{"compound": "In8TeS2Se5", "system": "neutral In vacancy (site 1 of 8) in a sheet, 32-atom cell", "method": "r2SCAN+D3(BJ)-ATM", "remark": "doubtful", "net spin magnetisation per cell [μB]": 0.333, "largest local magnetic moment (spin contribution) [μB]": 0.041}
{"compound": "Mn₃SnN", "space_group": "Pm3̄m", "system": "substitutional carbon impurity at the nitrogen site, 1 out of 7", "method": "HSE12", "net spin magnetisation per cell [μB]": 70.91, "largest local magnetic moment (spin contribution) [μB]": 3.201}
{"compound": "InAl₃N₄", "space_group": "Amm2", "system": "neutral missing nitrogen atom (next to 3 Al and 1 In), supercell of 32 atoms", "method": "DFT (PBEsol)", "remark": "doubtful", "net spin magnetisation per cell [μB]": 0.497, "largest local magnetic moment (spin contribution) [μB]": 0.021}
{"compound": "GaNbO₄", "space_group": "I4̄", "system": "substitutional germanium impurity at the gallium site, 1 out of 4", "method": "DFT (PBEsol)", "net spin magnetisation per cell [μB]": 1, "largest local magnetic moment (spin contribution) [μB]": 0.265}
{"compound": "Zr₃Ti₂S₁₀", "space_group": "P1̄", "system": "substitutional bromine impurity at the sulfur site (site 2 of 5), 1 out of 20", "method": "r2SCAN+D3(BJ)", "remark": "doubtful: the moment doesn't fit the electron count, so bands are partly filled on this k-mesh", "net spin magnetisation per cell [μB]": 0.651, "largest local magnetic moment (spin contribution) [μB]": 0.166}
{"compound": "Cd₅S₄Se", "space_group": "I4̄", "system": "neutral missing cadmium atom (next to 4 S), supercell of 30 atoms", "method": "RS-DDH", "remark": "doubtful", "net spin magnetisation per cell [μB]": 2}
{"compound": "ScAlN₂", "space_group": "P4mm", "system": "neutral missing aluminum atom (site 2 of 3), supercell of 48 atoms", "method": "r2SCAN+D3(BJ)-ATM", "remark": "doubtful: the moment doesn't fit the electron count, so bands are partly filled on this k-mesh", "net spin magnetisation per cell [μB]": 2.223, "largest local magnetic moment (spin contribution) [μB]": 0.486}
{"compound": "BiO₂", "space_group": "P1̄", "system": "substitutional iridium impurity at the bismuth site (6-fold site), 1 out of 12", "method": "r2SCAN meta-GGA", "net spin magnetisation per cell [μB]": 2, "largest local magnetic moment (spin contribution) [μB]": 0.919}
{"compound": "akimotoite (MgSiO₃)", "space_group": "R3̄", "system": "substitutional zirconium impurity at the magnesium site, 1 out of 8", "method": "MS-PBEl", "net spin magnetisation per cell [μB]": 2, "largest local magnetic moment (spin contribution) [μB]": 1.350}
{"compound": "RbInBiH", "space_group": "R3m", "system": "neutral missing hydrogen atom, supercell of 32 atoms", "method": "N12", "remark": "doubtful", "net spin magnetisation per cell [μB]": 0.001, "largest local magnetic moment (spin contribution) [μB]": 0.000}
{"compound": "KNa2NiO2", "space_group": "I4/mmm", "system": "neutral Na vacancy, 30-atom cell", "method": "r2SCAN meta-GGA", "net spin magnetisation per cell [μB]": 6, "largest local magnetic moment (spin contribution) [μB]": 1.008}
{"compound": "rhombohedral perovskite LaAlO₃", "system": "substitutional nickel impurity at the aluminum site, 25% Ni doping", "method": "LDA+U", "net spin magnetisation per cell [μB]": 1, "largest local magnetic moment (spin contribution) [μB]": 1.194}
{"compound": "BaCo₃NiO₈", "space_group": "R3̄m", "system": "substitutional iridium impurity at the nickel site, 1 out of 4", "method": "DFT (PBEsol)", "remark": "doubtful: the cell isn't fully relaxed", "net spin magnetisation per cell [μB]": 3.094, "largest local magnetic moment (spin contribution) [μB]": 0.276}
{"compound": "KFeAgF6", "space_group": "C2", "system": "neutral F vacancy (site 3 of 3), 27-atom cell", "method": "DFT (PBEsol)", "net spin magnetisation per cell [μB]": 13, "largest local magnetic moment (spin contribution) [μB]": 3.757}
{"compound": "thortveitite-type Y₂Si₂O₇", "system": "substitutional manganese impurity at the silicon site, 1 out of 6", "method": "PBEsol+SOC", "net spin magnetisation per cell [μB]": 2.998, "largest local magnetic moment (spin contribution) [μB]": 2.486, "max. abs. orbital moment on a single atom [μB]": 0.054}
{"compound": "BiNiF6", "space_group": "R-3", "system": "Cd substituting for Ni, 1 in 4", "method": "r2SCAN+rVV10", "remark": "doubtful: the cells may differ in a second way, such as a distortion that only some of them made, so their differences needn't come from the stated change", "net spin magnetisation per cell [μB]": 2.002, "largest local magnetic moment (spin contribution) [μB]": 0.853}